Computed values

Q: What does r2SCAN+rVV10 on r2SCAN geometries give for a single In interstitial in silicon-rich amorphous SiN:H with 13% H content (mean of per-cell minimum-energy sites) (remark: not checked against measurements; the glass is a bond-switching model; charge or spin leaves the guest in some cells)?
A: The (+1/0) thermodynamic transition level above the valence band edge is 1.73 eV.